First-principles data

Q: What does r2SCAN give for the Sr-Mg-Au compound Sr₂Mg₆Au₃ (P-62m)?
A: The density of states at the Fermi energy is 0.49 per eV per atom.

Task: estimate the r2SCAN result for Ca₂ScIrO₆ (calcium scandium iridium oxide) (P2₁/c).
Answer: density of states at the Fermi energy 0.32 per eV per atom

Task: estimate the r2SCAN+U result for Ba₃Fe₂GaO₉ (barium iron gallium oxide) (P-3m1).
Answer: density of states at the Fermi energy 0.32 per eV per atom

Q: What does r2SCAN+rVV10 give for Y₆WTe₂ (yttrium tungsten telluride) (P-62m)?
A: The density of states at the Fermi energy is 0.80 per eV per atom.

Task: estimate the r2SCAN result for ScTa₄C₄ (scandium tantalum carbide) (I4/m).
Answer: density of states at the Fermi energy 0.18 per eV per atom

Task: estimate the r2SCAN result for Sc3AlN (Cmmm).
Answer: density of states at the Fermi energy 0.53 per eV per atom

Q: What does r2SCAN+rVV10 give for the Ba-Ni compound Ba₂Ni₃ (P-3m1)?
A: The density of states at the Fermi energy is 0.75 per eV per atom.

Q: What does r2SCAN give for Hf₂V₄Al₃C₃ (hafnium vanadium aluminum carbide) (C2/c)?
A: The density of states at the Fermi energy is 0.50 per eV per atom.